Simulation summary

Zn_Pt in Cu3Au-type VPt3 (1 out of 24) was studied in DFT-r2SCAN, where its substitution energy equals -0.19 eV. La2CuSi in R3m was studied in DFT-HSE06 (remark: doubtful: it includes the strain energy of another functional's geometry), where its formation energy equals -0.40 eV/atom.